Calculated properties

1. interstitial oxygen close to the interface of SiO2 with the (11-20) face of 4H-SiC, 1.0 Å deep in the amorphous SiO2 measured from interface #2, number of Si bonds 2 for charge +2 e and 2 for charge -2 e: r²SCAN (remark: one site in one model; includes a wider rearrangement of the stack; its rebonding leaves an atom further out short of a bond; the defect moves or rebonds away from this site; its depth differs with its charge; the same calculation in HSE06 missed its lab check) effective electron correlation energy, U_eff, of the defect in charge state 0 0.53 eV